Simulation summary

## La2FeAlO6 in R-3
r²SCANh results
remark: not the ground state
calculated band-gap energy: 3.15 eV

## orthorhombic SrCl₂ in Pnnm
PBEsol results
formation energy: -2.52 eV/atom
expt.: SrCl2 (Fm-3m): formation enthalpy = -828 kJ/mol (standard enthalpy, from Born-Haber cycle data)

## AlBN2 in Cm, +1.6% biaxial strain in the (100) plane, other dimensions held
PBEsol results
mean nearest-neighbour (NN) spacing: 1.604 Å
shortest bond length from B to its first coordination sphere: 1.511 Å
maximum first-shell bond length around boron: 1.532 Å

## trigonal Ti₄SSe₇ in P3m1
GFN1-xTB (tight binding) results
remark: doubtful: it relaxed to a cell whose proportions differ from the given one's by over 8%
cell volume per atom: 19.0 Å^3/atom

## MoSTe, 2D slab, uniaxial strain of +2% parallel to the shortest primitive vector
LDA (VWN) results
CBM effective mass: 0.63 mₑ

## cubic Ti in Fm-3m
optB86b-vdW results
density of electronic states g(E) within roughly 0.2 eV on either side of the Fermi level: 1.679 states/eV per atom
average vF: 3.514 10⁵ m/s
Hill-averaged shear modulus GH: 36.70 GPa
isotropic Young's modulus in the Voigt–Reuss–Hill (VRH) scheme: 99.40 GPa
C11: 138.3 GPa
C12: 101.5 GPa
expt.: Ti (P63/mmc): Young's modulus = 110 GPa (annealed); Ti (phase not stated): shear modulus = 44 GPa (298 K, from measured Young's modulus and Poisson's ratio, impulse excitation)

## monoclinic Al₄AsPSb₂ in Pm, 3 GPa
PBE results
maximum first-shell bond length around arsenic: 2.475 Å
(V − V0)/V0: -4.446 %

## Ti3Sn in Cmcm, +2% biaxial strain in the (010) plane
MACE-MPA-0 (machine-learned potential) results
E_strained − E_unstrained: 3.309 meV atom⁻¹
average of the two in-plane principal stresses (tension taken as positive): 1.638 GPa

## tetragonal MnHf₄As in P4/mcc
PBE results
magnetization M: 0.00 μB per atom

## SiTe₂, 2D slab
WC results
density of electronic states g(E) within roughly 0.2 eV on either side of the Fermi level: 0.451 states/eV per atom

## rhombohedral CdMgSe₂ in R3m, 4.5 GPa
PBEsol results
calculated band-gap energy: 1.44 eV

## trigonal PbSiN₂ in P3m1
LDA results
mh* (harmonic average over directions): 0.431 mₑ

## monoclinic WO₃ in P2₁/c
r2SCAN results
remark: doubtful
CBM effective mass: 0.45 mₑ
expt.: electron mass = 0.9 m_e (298 K, approximate value)

## trigonal Ga₄Se₃S in P3m1
GW (G₀W₀@PBE) results
calculated band-gap energy: 1.88 eV

## rhombohedral AgLi₃Br₄ in R-3m
SevenNet-l3i5+D3(BJ) (machine-learned potential) results
lowest optical-branch frequency at the BZ center (negative for an imaginary mode): 35.73 1/cm

## WTe₂, 2D slab
r2SCAN results
electron work function: 4.59 eV

## rhombohedral MoNaO₂ in R-3m, +1.5% isotropic strain within the (11-20) plane
LDA results
density of electronic states g(E) within roughly 0.2 eV on either side of the Fermi level: 0.269 states/eV per atom
average vF: 6.202 10⁵ m/s

## orthorhombic MoWC in Pnc2, uniaxial [100] strain of +3%
PBEsol results
density of electronic states g(E) within roughly 0.4 eV on either side of the Fermi level: 0.516 states/eV per atom
E_strained − E_unstrained: 13.19 meV atom⁻¹
σ (uniaxial, tension positive): 11.61 GPa

## monoclinic Ni₅Pd₃ in Pm, +1.2% isotropic strain within the (001) plane
PBEsol results
density of electronic states g(E) within roughly 0.2 eV on either side of the Fermi level: 1.979 states/eV per atom
DOS spin polarization near EF: -79.93 %
max. atomic spin moment ms: 0.794 μ_B
E_strained − E_unstrained: 3.611 meV atom⁻¹
average of the two in-plane principal stresses (tension taken as positive): 3.667 GPa

## 15R-ZnS
LDA results
calculated direct band gap: 2.087 eV
expt.: ZnS (sphalerite, F-43m): band gap = 3.6 eV (at Γ)

## trigonal AlGaInSb₃ in P3m1
LDA results
remark: doubtful: it includes the strain energy of another functional's geometry
formation energy: -0.10 eV/atom

## rhombohedral MnCaO₃ in R-3
PBEsol+U results
magnetization M: 0.00 μB per atom

## monoclinic HfSiO₄ in P2
LAK results
remark: doubtful: it includes the strain energy of another functional's geometry
formation energy: -3.34 eV/atom
expt.: HfSiO4 (hafnon (zircon structure), I41/amd): formation enthalpy = -3.5422 eV/atom (298 K, drop solution calorimetry)

## SnScSbTe4, sheet
LDA results
CBM effective mass: 0.16 mₑ